[DFT (r2SCAN)] Al₂IrO₆ (P4₂/mnm): principal EFG component V_zz at the Al site = 1.08 ×10²¹ V/m², η_Q(Al) = 0.82, unsigned quadrupole coupling constant (QCC) of Al = 3.82 MHz, max. NQR freq. (Al) = 1.04 MHz
[r²SCAN+rVV10] Tl₃PaPu₃S₈ (R-3m): principal EFG component V_zz at the Tl site = -6.13 ×10²¹ V/m², η_Q(Tl) = 0.26
[DFT (r2SCAN)] ScAg₆Zn₅ (Cmmm): principal EFG component V_zz at the Sc site = 0.68 ×10²¹ V/m², η_Q(Sc) = 0.96, unsigned quadrupole coupling constant (QCC) of Sc = 3.62 MHz, max. NQR freq. (Sc) = 0.698 MHz
[DFT (r2SCAN)] RhPd₃Pt₂ (P4/mmm): principal EFG component V_zz at the Rh site = -2.17 ×10²¹ V/m², η_Q(Rh) = 0.00